Simulation summary

We ran GGA-PBEsol on Ru2TiGeO8 in Immm and found that its average DOS within approximately ±0.4 eV of the Fermi level is 0.562 states/eV per atom and its largest atomic spin magnetic moment is 0.001 Bohr magnetons. When Al2Hg3CdPd2 in Pm is calculated with GGA-PBE, the average DOS within approximately ±0.4 eV of the Fermi level is 0.336 states/eV per atom. When a (110)-oriented surface of zinc-blende aluminum arsenide in F-43m (10.1 Å thick film) is calculated with PET-OMat-S (machine-learned potential), the γ_surf is 0.71 J m⁻². We ran GGA-PBE on SnPbF4 in P4/mmm and found that its volume is 17.2 Å³ per atom. We ran GGA-PBEsol on Zn2InGaAl2O8 in C2/m and found that its electron band mass is 0.27 m_e. We ran PET-OMAD-S (machine-learned potential) on a neutral N vacancy (next to 6 Mo) in WMo3N4 in P-3m1 (32-atom cell, from the pure elements) and found that its ΔEf is 1.60 eV. When Sc2YN3 in I4/mmm is calculated with HSE, the calculated min. direct gap is 1.266 eV. When the (110) surface of ZnTe in F-43m (4.4 Å film) is calculated with GGA-PBEsol, the conduction band minimum below the vacuum level is 2.91 eV. Experiment gives ZnTe (zincblende, F-43m) an electron affinity of 3.53 eV (300 K). We ran r²SCAN on a (11-20)-oriented surface of Cd2PCl in P3m1 (8.6 Å thick film) and found that its conduction band minimum below the vacuum level is 4.30 eV. We ran GGA-PBEsol on a (100)-oriented surface of Al2Pd2La in P4/nmm (4.4 Å thick film) and found that its mean nearest-neighbor separation is 2.566 Å, its geometric slab thickness excluding atomic radii is 2.667 Å and its minimum nearest-neighbour distance is 2.472 Å. We ran GGA-PBE on AlGa3Ni2La2 in Cmmm and found that its calculated electronic band gap is 0.00 eV. When neutral antisite calcium on the germanium sublattice (Ca_Ge) (5-fold site) in Be2CaGe2 in P4/nmm (30-atom supercell, referenced to the pure elements) is calculated with GGA-PBE, the ΔEf is 3.02 eV.